First-principles data

r2SCAN predicts that Ho5 Ni1 Pb3 [P6<sub>3</sub>/mcm, No. 193] has a N(E$_F$) with SOC of 0.75 per eV per atom.

r2SCAN+rVV10 gives SnIn$_4$BiSe$_8$ [R3m, #160] a N(E$_F$) with SOC of 0.18 per eV per atom.

r2SCAN predicts that Ir$_6$MnTi$_5$ [P2/m, #10] has a N(E$_F$) with SOC of 0.65 per eV per atom and an E$_{coh}$ with spin-orbit coupling of 6.28 eV/atom.

r2SCAN+rVV10 gives Ta$_2$CrSe$_2$S$_4$ [R3m, #160] a N(E$_F$) with SOC of 0.43 per eV per atom.